Simulation summary

Q: What does LAK give for B2 RuSc (Pm-3m) (remark: not checked against measurements)?
A: The ρ₀λ product (constant mean free path approximation) is 6.71 ×10⁻¹⁶ Ω m².

Task: estimate the RPBE result for cubic AlVNi2 (Fm-3m) (remark: not checked against measurements; the lattice has imaginary phonons at 295 K in one or more functionals).
Answer: ρ₀λ product (constant mean free path approximation) 11.0 ×10⁻¹⁶ Ω m²

Task: estimate the GGA-PBEsol result for orthorhombic Zn5Rh8B4 (Cmmm) (r2SCAN-relaxed structure, c < a < b).
Answer: resistivity–mean free path product for transport along a, constant-λ approximation 21.0 ×10⁻¹⁶ Ω m², ρ₀λ product along b (constant mean free path approximation) 33.7 ×10⁻¹⁶ Ω m², c-axis ρ₀λ figure of merit in the constant-mean-free-path approximation 12.2 ×10⁻¹⁶ Ω m² and ρλ product (constant mean free path, from the direction-averaged conductivity) 18.8 ×10⁻¹⁶ Ω m²

Task: estimate the r²SCAN with spin–orbit coupling result for triclinic Ga5Rh3 (P-1) (r²SCAN geometry, a < b < c setting).
Answer: ρλ product (constant mean free path, from the direction-averaged conductivity) 47.7 ×10⁻¹⁶ Ω m²

Q: What does HSE give for B1 scandium monosulphide (r2SCAN lattice parameters and atomic positions)?
A: The ρ₀λ product (constant mean free path approximation) is 8.61 ×10⁻¹⁶ Ω m².

Q: What does r²SCAN give for ZrGa2-type TiAl2 (in the setting with a < b) (remark: not checked against measurements)?
A: The resistivity–mean free path product for transport along a, constant-λ approximation is 14.6 ×10⁻¹⁶ Ω m², the ρ₀λ product along b (constant mean free path approximation) is 19.6 ×10⁻¹⁶ Ω m², the c-axis ρ₀λ figure of merit in the constant-mean-free-path approximation is 24.7 ×10⁻¹⁶ Ω m² and the direction-averaged ρ₀λ product (constant mean free path approximation) is 18.8 ×10⁻¹⁶ Ω m².

Q: What does HSE give for cubic GaY3C (Pm-3m) (r2SCAN lattice parameters and atomic positions) (remark: its Fermi surface is small, so slight doping could change this greatly)?
A: The ρ₀λ product (constant mean free path approximation) is 273 ×10⁻¹⁶ Ω m².

Task: estimate the r²SCAN with spin–orbit coupling result for triclinic Ta6S (P-1) (relaxed using the r2SCAN functional, a the shortest axis and b the longest).
Answer: ρλ product (constant mean free path, from the direction-averaged conductivity) 35.6 ×10⁻¹⁶ Ω m²